According to r²SCAN + spin-orbit coupling, BiSb3Te6 (R3m, No. 160) (remark: The undoped crystal's own electrons and holes change the coefficient by 10 μV/K or more up to 10¹⁹ per cm³ at 300 K, up to 10¹⁹ at 600 K and up to 10²⁰ at 900 K, and the second set's often at heavier doping and lower temperature too. Those values hang on the gap, and on giving electrons and holes the same relaxation time. r2SCAN usually makes a gap too narrow. HSE06 gives these bands a gap of 0.12 eV) has a n_i at 300 K of 1.6e+18 cm⁻³, a n_i at 600 K of 1.3e+19 cm⁻³ and a n_i at 900 K of 3.7e+19 cm⁻³.
At the HSE06 + spin-orbit coupling level, Ba4SbPO (I4mm) shows a n_i at 600 K of 6.2e+14 cm⁻³ and a n_i at 900 K of 4.4e+16 cm⁻³.
At the r²SCAN + spin-orbit coupling level, Ga2GeSe (I-42d, No. 122) (remark: The undoped crystal's own electrons and holes change the coefficient by 10 μV/K or more up to 10¹⁸ per cm³ at 900 K, and the second set's often at heavier doping and lower temperature too. Those values hang on the gap, and on giving electrons and holes the same relaxation time. r2SCAN usually makes a gap too narrow. HSE06 gives these bands a gap of 1.14 eV) shows a n_i at 600 K of 6.7e+15 cm⁻³ and a n_i at 900 K of 1.8e+17 cm⁻³.
According to r²SCAN + spin-orbit coupling, Ag2MgTiSe4 (I-4, No. 82) (remark: The undoped crystal's own electrons and holes change the coefficient by 10 μV/K or more up to 10¹⁸ per cm³ at 900 K, and the second set's often at heavier doping and lower temperature too. Those values hang on the gap, and on giving electrons and holes the same relaxation time. r2SCAN usually makes a gap too narrow. HSE06 gives these bands a gap of 2.02 eV) has a n_i at 600 K of 8e+14 cm⁻³ and a n_i at 900 K of 1.3e+17 cm⁻³.
According to HSE06 + spin-orbit coupling, Nb2PdS6 (C2/m) has a n_i at 300 K of 2.6e+19 cm⁻³, a n_i at 600 K of 7.6e+19 cm⁻³ and a n_i at 900 K of 1.3e+20 cm⁻³.
According to r²SCAN + spin-orbit coupling, Cu2BeGeS4 (I-42m, No. 121) (remark: The undoped crystal's own electrons and holes change the coefficient by 10 μV/K or more up to 10¹⁸ per cm³ at 600 K and up to 10¹⁹ at 900 K, and the second set's often at heavier doping and lower temperature too. Those values, of which some even have their sign reversed, hang on the gap, and on giving electrons and holes the same relaxation time. r2SCAN usually makes a gap too narrow. HSE06 gives these bands a gap of 1.53 eV) has a n_i at 600 K of 1.2e+17 cm⁻³ and a n_i at 900 K of 2.5e+18 cm⁻³.
According to r²SCAN + spin-orbit coupling, rock-salt BaTe has a n_i at 900 K of 2.4e+15 cm⁻³.
According to HSE06 + spin-orbit coupling, half-Heusler YPdSb (F-43m) has a n_i at 300 K of 3.2e+16 cm⁻³, a n_i at 600 K of 2.2e+18 cm⁻³ and a n_i at 900 K of 1.2e+19 cm⁻³.
At the r²SCAN + spin-orbit coupling level, InGa2AlS6 (C2/c, No. 15) shows a n_i at 900 K of 3e+15 cm⁻³.
According to HSE06 + spin-orbit coupling, Hg2GeSe4 (I-4, No. 82) has a n_i at 600 K of 2e+14 cm⁻³ and a n_i at 900 K of 1.9e+16 cm⁻³.
According to r²SCAN + spin-orbit coupling, Bi2S3 (C2/m, No. 12) (remark: The undoped crystal's own electrons and holes change the coefficient by 10 μV/K or more up to 10¹⁹ per cm³ at 600 K and up to 10²⁰ at 900 K, and the second set's often at heavier doping and lower temperature too. Those values, of which some even have their sign reversed, hang on the gap, and on giving electrons and holes the same relaxation time. r2SCAN usually makes a gap too narrow. HSE06 gives these bands a gap of 0.62 eV) has a n_i at 300 K of 5.1e+15 cm⁻³, a n_i at 600 K of 8e+17 cm⁻³ and a n_i at 900 K of 6.3e+18 cm⁻³.
At the r²SCAN + spin-orbit coupling level, Sr2MgSb2 (Cmc21) (remark: The undoped crystal's own electrons and holes change the coefficient by 10 μV/K or more up to 10¹⁸ per cm³ at 900 K, and the second set's often at heavier doping and lower temperature too. Those values hang on the gap, and on giving electrons and holes the same relaxation time. r2SCAN usually makes a gap too narrow. HSE06 gives these bands a gap of 1.17 eV) shows a n_i at 600 K of 1.6e+15 cm⁻³ and a n_i at 900 K of 8.9e+16 cm⁻³.
According to r²SCAN + spin-orbit coupling, ordered Mg0.5Hg0.5S (Cm, No. 8) has a n_i at 900 K of 5.6e+15 cm⁻³.
At the r²SCAN + spin-orbit coupling level, SrLa4ON4 (I4/m, No. 87) (remark: The undoped crystal's own electrons and holes change the coefficient by 10 μV/K or more up to 10¹⁸ per cm³ at 600 K and up to 10¹⁹ at 900 K, and the second set's often at heavier doping and lower temperature too. Those values, of which some even have their sign reversed, hang on the gap, and on giving electrons and holes the same relaxation time. r2SCAN usually makes a gap too narrow. HSE06 gives these bands a gap of 1.31 eV) shows a n_i at 600 K of 1.2e+17 cm⁻³ and a n_i at 900 K of 2.7e+18 cm⁻³.
At the r²SCAN + spin-orbit coupling level, cubic CdO2 shows a n_i at 900 K of 5.1e+15 cm⁻³.
At the HSE06 + spin-orbit coupling level, As8Te9 (R-3m, No. 166) shows a n_i at 300 K of 1.3e+19 cm⁻³, a n_i at 600 K of 3.2e+19 cm⁻³ and a n_i at 900 K of 6.1e+19 cm⁻³.
At the r²SCAN + spin-orbit coupling level, chalcopyrite ZnSiP2 (I-42d, No. 122) shows a n_i at 900 K of 5.2e+15 cm⁻³.
At the r²SCAN + spin-orbit coupling level, Sn4GeTe4Se (R3m) (remark: The undoped crystal's own electrons and holes change the coefficient by 10 μV/K or more up to 10¹⁸ per cm³ at 300 K, up to 10¹⁹ at 600 K and up to 10²⁰ at 900 K, and the second set's often at heavier doping and lower temperature too. Those values, of which some even have their sign reversed, hang on the gap, and on giving electrons and holes the same relaxation time. r2SCAN usually makes a gap too narrow. HSE06 gives these bands a gap of 0.17 eV) shows a n_i at 300 K of 7.4e+17 cm⁻³, a n_i at 600 K of 6.5e+18 cm⁻³ and a n_i at 900 K of 2.2e+19 cm⁻³.
According to HSE06 + spin-orbit coupling, InI (Cmcm, No. 63) has a n_i at 900 K of 6.7e+15 cm⁻³.
At the HSE06 + spin-orbit coupling level, LaAlTe2 (Pm, No. 6) shows a n_i at 300 K of 1e+14 cm⁻³, a n_i at 600 K of 7.9e+16 cm⁻³ and a n_i at 900 K of 1.1e+18 cm⁻³.
At the HSE06 + spin-orbit coupling level, K2SrCdSb2 (Pmc2_1, No. 26) shows a n_i at 600 K of 1.1e+16 cm⁻³ and a n_i at 900 K of 2.5e+17 cm⁻³.
At the r²SCAN + spin-orbit coupling level, SrInAlTe4 (P4/nbm, No. 125) (remark: The undoped crystal's own electrons and holes change the coefficient by 10 μV/K or more up to 10¹⁸ per cm³ at 900 K, and the second set's often at heavier doping and lower temperature too. Those values hang on the gap, and on giving electrons and holes the same relaxation time. r2SCAN usually makes a gap too narrow. HSE06 gives these bands a gap of 1.27 eV) shows a n_i at 600 K of 3.6e+15 cm⁻³ and a n_i at 900 K of 1.6e+17 cm⁻³.
According to HSE06 + spin-orbit coupling, SnNb3S6 (P6_3/mcm, No. 193) has a n_i at 300 K of 3e+21 cm⁻³, a n_i at 600 K of 3e+21 cm⁻³ and a n_i at 900 K of 3e+21 cm⁻³.
According to HSE06 + spin-orbit coupling, ScSb3S6 (P21/m) has a n_i at 900 K of 2.6e+16 cm⁻³.